Simulation summary

Calculations on CsGeBrCl2 (No. 8) with SCAN (remark: doubtful: it includes the strain energy of another functional's geometry) yield a ΔE_mix vs. R3m CsGeCl3 and R3m CsGeBr3 of 2.241 meV/atom.